Compound & Space group & System & Method & Result \\
\hline
tetragonal BaHfN$_{2}$ & P4/nmm, #129 & - & HSE06 & frequency of the lowest Γ-point optical mode (negative values denote imaginary frequencies) 68.90 cm-1 \\
VGa & Cmmm & - & vdW-DF-cx & incompressibility 158 GPa \\
Ag2InGaTeSe3 & P1 & - & HISS & electron band mass 0.12 mₑ \\
tetragonal GaAlPSb & P-4m2, #115 & external pressure of 1.5 GPa & r²SCAN & computed direct band gap 0.721 eV \\